Computed values

r²SCAN gives H_i near the a-Al2O3/a-SiO2 interface (1.5 Å into the amorphous SiO2 from interface 2, bonded to 1 O at charge +1, bonded to 1 Al at charge -1) (remark: one site in one model; shallow levels aren't counted) a stable charge state at the a-Al2O3 VBM of 1 e and a stable defect charge for the Fermi level at the bottom of the conduction band of amorphous Al2O3 of -1 e.